Computed values

DFT-r2SCAN predicts that KScGe2O6 in C2/c has a calculated Kane energy of the transition across the least direct gap of 0.40 eV.
DFT-r2SCAN predicts that scandium gallium oxide (ScGaO3) in C2/m (gap: HSE06, wavelength: 589, thickness: 500) has a calculated Kane energy of the transition across the least direct gap of 1.77 eV.
DFT-r2SCAN gives stannite GaZn2CuSe4 (gap: HSE06, wavelength: 589, thickness: 500) a calculated Kane energy of the transition across the least direct gap of 2.46 eV.
DFT-r2SCAN predicts that huntite-type yttrium gallium borate has a calculated Kane energy of the transition across the least direct gap of 1.80 eV.
DFT-r2SCAN gives Cd2GeTe4 in I-4 a calculated Kane energy of the transition across the least direct gap of 4.01 eV.
DFT-r2SCAN predicts that bismuth titanium oxide (Bi2TiO5) in Cmc21 (gap: HSE06, wavelength: 589, thickness: 500) has a calculated Kane energy of the transition across the least direct gap of 1.17 eV.
r2SCAN+U predicts that nickel arsenate in Cmce has a calculated Kane energy of the transition across the least direct gap of 0.00 eV, a calculated height of the onset of absorption above the band gap of 0.87 eV, a birefringence at 589 nm of 0.030 and a refractive index at 589 nm of 2.08.
DFT-r2SCAN gives Bi6TiO16P2 in C2 a calculated Kane energy of the transition across the least direct gap of 0.05 eV.
r2SCAN+rVV10 predicts that bismuth telluroiodide in P3m1 has a calculated Kane energy of the transition across the least direct gap of 0.82 eV and a calculated height of the onset of absorption above the band gap of 0.09 eV.
DFT-r2SCAN gives Bi2Ti4O11 in C2/m a calculated Kane energy of the transition across the least direct gap of 0.02 eV.
r2SCAN+U gives Ruddlesden–Popper V2Sr3O7 a calculated Kane energy of the transition across the least direct gap of 0.00 eV, a calculated height of the onset of absorption above the band gap of 1.96 eV, a birefringence at 589 nm of 0.214 and a refractive index at 589 nm of 2.61.
DFT-r2SCAN predicts that Si2BP in I-42d has a calculated Kane energy of the transition across the least direct gap of 0.00 eV.
r2SCAN+U predicts that Na3Cu2FeO6 in C2/m has a calculated Kane energy of the transition across the least direct gap of 0.01 eV, a calculated height of the onset of absorption above the band gap of 0.75 eV, a birefringence at 589 nm of 0.500 and a refractive index at 589 nm of 3.01.
DFT-r2SCAN predicts that Bi4MgTe7 in P-3m1 has a calculated Kane energy of the transition across the least direct gap of 0.35 eV.
DFT-r2SCAN predicts that lanthanum bismuth titanium oxide (LaBi7Ti6O24) in P1 has a calculated Kane energy of the transition across the least direct gap of 0.02 eV.
DFT-r2SCAN gives TeSe in P1 a calculated Kane energy of the transition across the least direct gap of 2.34 eV.